ErNi2B2 (C2/c) by r2SCAN → elastic constant (C11) 327 GPa, elastic constant (C12) 126 GPa, elastic constant (C13) 98.2 GPa, elastic constant (C22) 212 GPa, elastic constant (C23) 160 GPa, elastic constant (C33) 305 GPa
arsenopyrite-type RuSbTe (P21/c) by r2SCAN → elastic constant (C46) -22.1 GPa